r²SCAN on HSE06 geometries run on diamond cubic Si (space group Fd-3m), C on Si's site next to Zn on Si's site, charge -1, spin 1/2, about Cs symmetry, nucleus: Si with 4 Si at 2.35 to 2.36 Å, 3.88 Å from the atom with the most spin, mean of 2 alike finished: N↑ − N↓ in the atom's Voronoi cell = 0.018 electrons
HSE06 run on monoclinic HfO2, V_O-In_Hf complex, charge 0, spin 1/2, on the O site with 3 Hf at a mean 2.08 Å, about C1 symmetry, nucleus: Hf with 6 O at 1.99 to 2.22 Å, 3.26 Å from the atom with the most spin (remark: this charge is never the stable one) finished: N↑ − N↓ in the atom's Voronoi cell = 0.105 electrons, PAW-sphere s spin population of the atom = 0.002 electrons, PAW-sphere p spin population of the atom = 0.003 electrons, atomic d spin population ρd (PAW sphere) = 0.036 electrons
HSE06 run on 4H-CSi, V_Si-Cl_C complex, 4H polytype, charge 0, spin 1/2, on the hexagonal site of C and the quasi-cubic site of Si, about C1 symmetry, nucleus: Si with 4 C at 1.83 to 1.90 Å, 1.83 Å from the atom with the most spin finished: N↑ − N↓ in the atom's Voronoi cell = 0.007 electrons, PAW-sphere s spin population of the atom = -0.004 electrons, PAW-sphere p spin population of the atom = -0.007 electrons, atomic d spin population ρd (PAW sphere) = 0.011 electrons